DFT results

optB88-vdW//rev-vdW-DF2 predicts that CH3C(CH2)NH2 adsorbed on the Pt(111) surface (remark: the same calculation in rev-vdW-DF2 missed its lab check) has an adsorption energy E_ads (negative = bound) of -1.98 eV and a formation energy taking CH4(g), NH3(g) and H2(g) as reference states of 1.23 eV.

spin-polarized r2SCAN+rVV10 on geometries relaxed without spin predicts that a shorted capacitor of tetragonal (P42/nmc) HfO2 (100) between O-ended IrO2(100) electrodes (8 cation planes thick, clamped to the polar phase's lattice, pseudocubic indices, fourfold axis in the plane along the polar phase's long axis, rutile IrO2 strained to fit the film, abrupt single-domain model) (remark: not checked against measurements; the electrode is strained by up to 5.1%; the film didn't stay uniform, so its phase and any polarization are only the starting ones; an electrode reconstructed; the reference film became distorted at an interface) has an energy difference ΔE with respect to the equivalent polar-film capacitor of -2 meV per formula unit.